{"compound": "Cd2GeSiAs4", "space_group": "I-4", "method": "r²SCAN", "shear modulus of elasticity [GPa]": 33, "Young's modulus [GPa]": 84}
{"compound": "Mg24Zn7BeTe32", "space_group": "P-43m", "method": "HSEsol", "net spin moment [Bohr magnetons per atom]": 0.0}